PtAl2 in Fm-3m, free-standing 1.15 nm diameter [100] nanowire, 36 atoms per repeat, as Al24Pt12
functional: r2SCAN
remark: partly reconstructed from the ideal cut
mean change in bond length on relaxing from the ideal cut: -1.4 %
largest distance between nuclei across the wire: 11.4 Å

amorphous GaF3, ligand transfer F* + Hacac → acac* + HF, which hands acac to a top Ga atom (originally bonded to 5 F), 1.39 nm² slab cell
functional: r²SCAN+rVV10
remark: one site of one small amorphous model; other bonds change too; the product has a lower form
zero-point correction to the reaction energy (from the separated reactants to the separated products): -0.09 eV

beta-Ga2O3 in C2/m, Be on Ga's site, charge 0, spin 1/2, on the Ga site with 4 O at a mean 1.84 Å, about Cs symmetry, nucleus: Ga with 6 O at 1.92 to 2.09 Å, 2.09 Å from the atom with the most spin, mean of 2 alike
functional: r²SCAN on HSE06 geometries
quadrupole coupling eQVzz/h of ⁶⁹Ga: 18.5 MHz
net spin on the atom (in its Voronoi cell): -0.007 electrons

GaSb in F-43m, under a constant hydrostatic pressure of 8 GPa
functional: RPBE
lattice constant a: 5.995 Å
expt.: GaSb (F-43m) at ambient pressure: a = 6.095 Å (298 K)

hydroxylated (0001) surface of wurtzite ZnO with 5.6 bridging OH groups per nm², reacted SiH2I2 (split into SiH2 (on O) and 2 × I (on Zn)), coverage = 0.92/nm2
functional: r²SCAN on r²SCAN+rVV10 geometries
remark: the slab has an unscreened polarization field; other products may be lower
shift of the vacuum level by the adsorbate (relative to the adsorbate-free surface): 1.86 eV

Cu(111) (clean surface), O atom (bonded to C; O-C 1.16 Å; one of 3 alike) of intact adsorbed Ni(CO)4, coverage = 1.14/nm2
functional: RPBE ΔSCF on r²SCAN+rVV10 geometries
remark: its lab check passed, but had no case like this
core-level O 1s binding energy (from the Fermi level, calibrated to one measured line): 531.81 eV

rock salt GaN with Li on 8.33% of the cation sites and P on 8.33% of the cation sites, stress-free, one quasi-random Ga40Li4P4N48 cell
functional: r²SCAN+rVV10
remark: the same calculation in HSE06 missed its lab check
calculated band gap (counting any defect levels): 2.0 eV

amorphous In-Zn oxide (In:Zn = 1:1), Zn atom (bonded to 4 O; 3.93 Å from the defect) at interstitial H (charge +1; as a hydroxyl; nearest metals In at 2.4 Å, Zn at 2.4 Å, In at 2.7 Å, Zn at 2.7 Å and In at 2.7 Å)
functional: HSE06 on r²SCAN geometries
remark: such values missed their lab check; a learned potential made the glass
quadrupole coupling C_Q of ⁶⁷Zn: 27.9 MHz

one F atom on free-standing monolayer h-BN with a 21.8° tilt boundary of pentagons and heptagons, with N-N bonds, the relaxed defect's two sides differ, and one is called the upper, where it lands from below
functional: r²SCAN+rVV10
remark: the gap may be that of the cell's other boundary
calculated gap between the filled and empty levels at Γ (in a periodic sheet of 96 atoms): 0.98 eV

antipolar Pbca phase of HfO2 with Y and P substituted on 6.25% and 6.25% of the cation sites, respectively, stress-free, Hf28Y2P2O64 SQS supercell, one configuration
functional: r²SCAN+rVV10
remark: not checked against measurements
shortest edge of the pseudocubic cell: 5.065 Å
middle edge of the pseudocubic cell: 5.073 Å
longest edge of the pseudocubic cell: 5.219 Å

ordered Hf0.5Zr0.5O2 in P2_1, No. 4, point defect Pd_{i}, ordered alloy
functional: DD-RSH-CAM
remark: the guest may have taken a host atom's site
distance from the Pd atom to its nearest neighbour, O (charge -2): 2.39 Å

amorphous SiO2 film on amorphous InGaZnO4, added N atom (bonded to 2 O at 1.17 to 1.37 Å with an angle of 113°; 0.5 Å into the amorphous InGaZnO4 from the interface) at an O vacancy with added N (charge +5; 0.5 Å into the amorphous InGaZnO4 from the interface) in a stack
functional: HSE06
remark: one small model of the interface; includes a wider rearrangement of the stack; an unsure alignment; atoms move off their sites; the passivant doesn't stay bonded at the defect
intrinsic-atomic-orbital (IAO) charge of N (ground state): 0.33 e

Ti-doped GaN (P63mc, 2.78% of Ga sites substituted, 1.2×10²¹ cm⁻³), q = 0 dopants in a periodic supercell, undoped-host r2SCAN lattice parameters, site symmetry Cs, scalar-relativistic
functional: LAK on r²SCAN geometries
remark: not checked against measurements; another form is close in energy, and other methods may prefer it; dopant states pin the Fermi level, so the carrier count is an estimate
dopant scattering potential for electrons (rms matrix element times cell volume, between states 0.61 Å⁻¹ apart and 1.21 eV from the band edge): 35 eV Å³

reaction Cu(dmap)2* + H* → Cu(dmap)* + Hdmap* on Al-terminated θ-CuAl2(001), Hdmap: 1-dimethylamino-2-propanol, dmap: 1-dimethylamino-2-propoxide
functional: harmonic transition-state theory on r²SCAN+rVV10//rev-vdW-DF2
remark: the same calculation in rev-vdW-DF2 missed its lab check on barriers
log10 of the backward rate constant in s⁻¹ (300 °C, per site at unit coverages): 5.4

cubic BN in F-43m, No. 216, point defect B_{N}, charge +4, C3v symmetry, atom: the defect's B, with 3 N and 3 B as neighbours
functional: r2SCAN
on-site force constant (stiffest axis, with all other atoms held): 20.1 eV/Å²
on-site force constant (middle axis, with all other atoms held): 19.9 eV/Å²
on-site force constant (softest axis, with all other atoms held): 17.6 eV/Å²

the reaction Al(CH3CH(CH2)CH3)(Me-amd)* → Al(Me-amd)* + CH3CH(CH2)CH3* on Al-terminated Ni2Al3(10-11), Me-amd: N,N'-dimethylacetamidinate
functional: r²SCAN+rVV10//rev-vdW-DF2
remark: this method puts whole depositions too far uphill
reaction energy (each species adsorbed separately): 0.26 eV

bare anatase TiO2(001), etch step Cl2(g) → Cl (on 1 O and 1 Ti) + Cl (on 1 Ti), with the surface's Ti-O parted (Cl2 breaking its Cl-Cl bond), 1.28 nm² cell
functional: r²SCAN+rVV10
remark: the saddle covers only a later part of the step; the surface is metastable, as it has a lower form
zero-point correction to the activation barrier (from the start of the path): 0.00 eV
zero-point correction to the transition-state energy (relative to the separated reactants): 0.04 eV

In-Ga-Zn oxide (amorphous, 3:2:1 metal atomic ratio), O atom (neighbours In at 2.05 Å (which has 4 O), In at 2.11 Å (6 O), In at 2.28 Å (6 O)), non-defective cell, melt-quench realization 5, spectrum broadened by 1 eV, photon energies calibrated using the experimental ZnO peak
functional: r²SCAN with half a core hole
remark: such values missed their lab check; a learned potential made the glass
onset of the O K-edge absorption (where the cross-section reaches 0.25 Mb): 530.97 eV
centroid of the O K-edge absorption (over 528 to 548 eV): 537.86 eV
peak energy of the O K-edge absorption (1st of 2 peaks): 532.9 eV
peak energy of the O K-edge absorption (2nd of 2 peaks): 538.0 eV

1.3×10²¹ cm⁻³ S-doped SiC (polytype 4H, P63mc, Si-site dopant fraction 2.78%), neutral charge state, periodic dopant images, hexagonal site coordinated by 4 C, cell held at the pristine r2SCAN lattice, point symmetry m (Cs), SOC neglected
functional: LAK on r²SCAN geometries
remark: not checked against measurements; another form is close in energy, and other methods may prefer it
shift on doping of the lowest level into which the valence band edge splits: -0.394 eV
spectral weight of the lowest level into which the valence band edge splits: 11 %
shift on doping of the second-lowest level into which the valence band edge splits: -0.037 eV
spectral weight of the second-lowest level into which the valence band edge splits: 48 %
shift on doping of the third-lowest level into which the valence band edge splits: 0.202 eV
spectral weight of the third-lowest level into which the valence band edge splits: 30 %

V_Ga near the Al2O3/In0.5Ga0.5As(110) interface, IF 1, upper (110) In0.5Ga0.5As face against Al2O3, depth 1.0 Å in In0.5Ga0.5As, NN: 3 As, 1 O
functional: HSE06
remark: one site in one model; the defect moves or rebonds away from this site; includes a wider rearrangement of the stack; not converged with the cell's size; this method missed its lab check
transition level above valence band of In0.5Ga0.5As (+1/-1): 0.27 eV
transition level below conduction band of In0.5Ga0.5As (+1/-1): 0.25 eV
transition level above valence band of amorphous Al2O3 (+1/-1): 4.36 eV
transition level below conduction band of amorphous Al2O3 (+1/-1): 1.07 eV

Al2SbAs in P-4m2, Ge on Al's site, an ordered alloy
functional: r²SCAN+rVV10 with HSE06 band edges
remark: a further charge may be stable; this method missed its lab check
highest stable charge: 1 e
lowest stable charge: 0.00 e

WC in P-6m2, Ta migration by the vacancy mechanism, on W's site, paired with a vacancy of W
functional: PBEsol on r²SCAN geometries
remark: not checked against measurements; activation energies built on it missed their lab check
migration barrier (within the (001) plane): 4.06 eV
upper bound on the migration barrier (in all three dimensions): 4.13 eV
top of the highest hop in which the guest moves (above the lowest guest-vacancy pair): 3.23 eV

Co/Si-terminated CoSi(100) with O at the transition state for inward diffusion, weakest-bound O_ads of 4 per cell (5.1 atoms nm⁻²), between its minimum-energy sites on the surface and in the first 2.15 Å below, coadsorbates staying on the surface
functional: rev-vdW-DF2
remark: rough, as the saddle is mainly a motion of other atoms; the saddle leads to a state with another adatom moved
vibrational frequency of O in the fixed host (lower of two modes across the path): 499 cm⁻¹
vibrational frequency of O in the fixed host (higher of two modes across the path): 622 cm⁻¹

amorphous SiO2 with 4.1 OH per nm², band of the antisymmetric Mo-Cl stretch of Cl bonded to Mo (one mode per cell) at the reacting site after the step O-H* + (O)2MoCl3* → (O)3MoCl2* + HCl (earlier: MoCl5 binds at O-H and loses Cl as HCl, then the grafted group loses Cl as HCl to another O-H), 1.5 nm² cell
functional: r²SCAN+rVV10
remark: such values missed their lab check in r2SCAN+rVV10; one small patch, and a learned potential made the glass; the product may have lower forms; less sure, as it couples to atoms that were held
harmonic wavenumber: 405 cm-1
harmonic wavenumber with D in place of H: 406 cm-1